DFT results

## LuRhGe (space group Pnma)
r2SCAN results
400–700 nm absorption cross section per volume of a sphere in water in the small-particle limit: 15 μm²/μm³
700–1350 nm absorption cross section per volume of a sphere in water in the small-particle limit: 6.2 μm²/μm³

## Zr4PN2 (space group Cmcm)
r2SCAN results
400–700 nm absorption cross section per volume of a sphere in water in the small-particle limit: 17 μm²/μm³
700–1350 nm absorption cross section per volume of a sphere in water in the small-particle limit: 4.7 μm²/μm³

## CaMg2Zn (space group Cmcm)
r2SCAN results
400–700 nm absorption cross section per volume of a sphere in water in the small-particle limit: 14 μm²/μm³
700–1350 nm absorption cross section per volume of a sphere in water in the small-particle limit: 4.3 μm²/μm³

## CrRhAs (space group P-62m)
r2SCAN results
400–700 nm absorption cross section per volume of a sphere in water in the small-particle limit: 14 μm²/μm³
700–1350 nm absorption cross section per volume of a sphere in water in the small-particle limit: 4.5 μm²/μm³

## ScAgAu2Al2 (space group P-3m1)
r2SCAN results
400–700 nm absorption cross section per volume of a sphere in water in the small-particle limit: 20 μm²/μm³
700–1350 nm absorption cross section per volume of a sphere in water in the small-particle limit: 5.2 μm²/μm³

## SrMgSn6 (space group Amm2)
r2SCAN results
400–700 nm absorption cross section per volume of a sphere in water in the small-particle limit: 11 μm²/μm³
700–1350 nm absorption cross section per volume of a sphere in water in the small-particle limit: 3.4 μm²/μm³

## V2FePtN (space group P4/mmm)
r2SCAN results
400–700 nm absorption cross section per volume of a sphere in water in the small-particle limit: 14 μm²/μm³
700–1350 nm absorption cross section per volume of a sphere in water in the small-particle limit: 4.7 μm²/μm³

## Y3IrAu2 (space group P4/mmm)
r2SCAN results
400–700 nm absorption cross section per volume of a sphere in water in the small-particle limit: 26 μm²/μm³
700–1350 nm absorption cross section per volume of a sphere in water in the small-particle limit: 6.8 μm²/μm³

## CaZrMn4Si4 (space group P4/mmm)
r2SCAN results
400–700 nm absorption cross section per volume of a sphere in water in the small-particle limit: 15 μm²/μm³
700–1350 nm absorption cross section per volume of a sphere in water in the small-particle limit: 4.8 μm²/μm³

## CaCoB4 (space group Pbam)
r2SCAN results
400–700 nm absorption cross section per volume of a sphere in water in the small-particle limit: 12 μm²/μm³
700–1350 nm absorption cross section per volume of a sphere in water in the small-particle limit: 4.2 μm²/μm³

## Cu6AuGe2 (space group P-62m)
r2SCAN results
400–700 nm absorption cross section per volume of a sphere in water in the small-particle limit: 18 μm²/μm³
700–1350 nm absorption cross section per volume of a sphere in water in the small-particle limit: 2.9 μm²/μm³

## LaAu3In (space group Cmcm)
r2SCAN results
400–700 nm absorption cross section per volume of a sphere in water in the small-particle limit: 25 μm²/μm³
700–1350 nm absorption cross section per volume of a sphere in water in the small-particle limit: 4.3 μm²/μm³

## CaIr3Si2 (space group Imma)
r2SCAN results
400–700 nm absorption cross section per volume of a sphere in water in the small-particle limit: 19 μm²/μm³
700–1350 nm absorption cross section per volume of a sphere in water in the small-particle limit: 5.2 μm²/μm³

## Rb2Tl2Te2Se (space group C2/m)
r2SCAN+rVV10 results
400–700 nm absorption cross section per volume of a sphere in water in the small-particle limit: 20 μm²/μm³
700–1350 nm absorption cross section per volume of a sphere in water in the small-particle limit: 2.2 μm²/μm³

## MgFe2Rh4Al (space group P4/mmm)
r2SCAN results
400–700 nm absorption cross section per volume of a sphere in water in the small-particle limit: 10 μm²/μm³
700–1350 nm absorption cross section per volume of a sphere in water in the small-particle limit: 3.0 μm²/μm³

## MgZr2TaN4 (space group P2/m)
r2SCAN results
400–700 nm absorption cross section per volume of a sphere in water in the small-particle limit: 46 μm²/μm³
700–1350 nm absorption cross section per volume of a sphere in water in the small-particle limit: 4.2 μm²/μm³

## Cr3N2 (space group I4/mmm)
r2SCAN results
400–700 nm absorption cross section per volume of a sphere in water in the small-particle limit: 14 μm²/μm³
700–1350 nm absorption cross section per volume of a sphere in water in the small-particle limit: 5.2 μm²/μm³

## Y4Ni2C5 (space group Pmm2)
r2SCAN results
400–700 nm absorption cross section per volume of a sphere in water in the small-particle limit: 18 μm²/μm³
700–1350 nm absorption cross section per volume of a sphere in water in the small-particle limit: 6.3 μm²/μm³

## Ru2AlSn (space group P4/mmm)
r2SCAN results
400–700 nm absorption cross section per volume of a sphere in water in the small-particle limit: 13 μm²/μm³
700–1350 nm absorption cross section per volume of a sphere in water in the small-particle limit: 13 μm²/μm³

## Mg5Pd6Zn (space group Immm)
r2SCAN results
400–700 nm absorption cross section per volume of a sphere in water in the small-particle limit: 33 μm²/μm³
700–1350 nm absorption cross section per volume of a sphere in water in the small-particle limit: 3.2 μm²/μm³

## Sc2PSe (space group R-3m)
r2SCAN results
400–700 nm absorption cross section per volume of a sphere in water in the small-particle limit: 12 μm²/μm³
700–1350 nm absorption cross section per volume of a sphere in water in the small-particle limit: 15 μm²/μm³

## LaNb4O6 (space group P4/mmm)
r2SCAN results
400–700 nm absorption cross section per volume of a sphere in water in the small-particle limit: 20 μm²/μm³
700–1350 nm absorption cross section per volume of a sphere in water in the small-particle limit: 7.5 μm²/μm³

## Hf2IrSi2 (space group Immm)
r2SCAN results
400–700 nm absorption cross section per volume of a sphere in water in the small-particle limit: 15 μm²/μm³
700–1350 nm absorption cross section per volume of a sphere in water in the small-particle limit: 4.7 μm²/μm³

## Sc4Bi2AsSe (space group P2/m)
r2SCAN results
400–700 nm absorption cross section per volume of a sphere in water in the small-particle limit: 13 μm²/μm³
700–1350 nm absorption cross section per volume of a sphere in water in the small-particle limit: 6.5 μm²/μm³

## ScHf2NbC4 (space group P2/m)
r2SCAN results
400–700 nm absorption cross section per volume of a sphere in water in the small-particle limit: 15 μm²/μm³
700–1350 nm absorption cross section per volume of a sphere in water in the small-particle limit: 6.2 μm²/μm³

## Mn2CuGa4 (space group I4/mmm)
r2SCAN results
400–700 nm absorption cross section per volume of a sphere in water in the small-particle limit: 18 μm²/μm³
700–1350 nm absorption cross section per volume of a sphere in water in the small-particle limit: 6.5 μm²/μm³

## Ba2Ca2Sb2F (space group I4/mmm)
r2SCAN+rVV10 results
400–700 nm absorption cross section per volume of a sphere in water in the small-particle limit: 8.2 μm²/μm³
700–1350 nm absorption cross section per volume of a sphere in water in the small-particle limit: 3.5 μm²/μm³

## HfAl8 (space group I4/mmm)
r2SCAN results
400–700 nm absorption cross section per volume of a sphere in water in the small-particle limit: 6.7 μm²/μm³
700–1350 nm absorption cross section per volume of a sphere in water in the small-particle limit: 1.8 μm²/μm³

## Y2MgIn (space group P4/mmm)
r2SCAN results
400–700 nm absorption cross section per volume of a sphere in water in the small-particle limit: 17 μm²/μm³
700–1350 nm absorption cross section per volume of a sphere in water in the small-particle limit: 4.0 μm²/μm³

## BaCu2Al9 (space group I4_1/amd)
r2SCAN results
400–700 nm absorption cross section per volume of a sphere in water in the small-particle limit: 9.2 μm²/μm³
700–1350 nm absorption cross section per volume of a sphere in water in the small-particle limit: 2.0 μm²/μm³

## MoNiIr (space group Imm2)
r2SCAN results
400–700 nm absorption cross section per volume of a sphere in water in the small-particle limit: 7.8 μm²/μm³
700–1350 nm absorption cross section per volume of a sphere in water in the small-particle limit: 2.8 μm²/μm³

## Y2RuAl3 (space group R-3m)
r2SCAN results
400–700 nm absorption cross section per volume of a sphere in water in the small-particle limit: 18 μm²/μm³
700–1350 nm absorption cross section per volume of a sphere in water in the small-particle limit: 5.8 μm²/μm³